Simulation summary

Formula & Case & Method & Remark & Core-level Hf 4f7/2 binding-energy shift (relative to Hf bonded to 4 I in gaseous HfI4) [eV] & Initial-state part of the Hf 4f7/2 shift (relative to Hf bonded to 4 I in gaseous HfI4) [eV] & Final-state (screening) part of the Hf 4f7/2 shift (relative to Hf bonded to 4 I in gaseous HfI4) [eV] \\
\hline
F-terminated m-HfO$_2$(-111) (18.3 F nm⁻²) & Hf atom (bonded to 4 I, and to 2 F of the surface) of intact adsorbed HfI4, coverage 0.76 per nm² & r²SCAN ΔSCF on r²SCAN+rVV10 geometries & not checked against measurements; the surface is metastable, as it has a lower form; at best metastable, as a reacted form is lower; a bond of the surface opens; less sure for a transition metal in a compound & -0.29 & 0.45 & -0.74 \\